| Crystal | Symmetry | Case | Method | Remark | Result |
|---|---|---|---|---|---|
| PdAgO3 | Cmmm | - | r2SCAN+rVV10 | - | mean density of states in a window of roughly ±0.4 eV centred on E_F 0.382 states/eV per atom |
| NbRu2Al | Fm-3m | Pb substituting for Ru, 1 in 16 | BEEF-vdW | - | mean density of states in a window of roughly ±0.4 eV centred on E_F 0.434 states/eV per atom |
| ordered Zr0.75Ti0.25N | Cmmm, #65 | point defect V_Zr (q = 0) (site 1 of 2), 32-site supercell, all Δμ = 0 relative to the elemental phases | PET-OMat-S (machine-learned potential) | - | E_f 2.40 eV |
| ordered Sn0.8Ge0.2Se | I4, #79 | (100) face, slab thickness = 13.9 Å | GGA-PBEsol | - | calculated energy band gap 0.38 eV |
| Ca3 Cu1 N2 O1 | P4/mmm, #123 | (110) face, slab thickness = 4.9 Å | MACE-MPA-0 (machine-learned potential) | - | E_surf 0.62 J m-2 |
| ordered Mg0.25Zn0.75S0.625Se0.375 | P3m1, #156 | point defect Li_Zn (site 3 of 6), 1 of 18 replaced | GGA-PBEsol | - | substitution energy E_sub 0.26 eV |
| Mo2 S1 Se5 W1 | Cm, #8 | sheet, 1-layer | r2SCAN+D3(BJ) | doubtful | ionization energy 5.65 eV |
| intermetallic V2MnRu3 | P4/mmm, #123 | (101) face, slab thickness = 5.7 Å | GGA-PBEsol | not the ground state; doubtful | E_surf 3.02 J m-2 |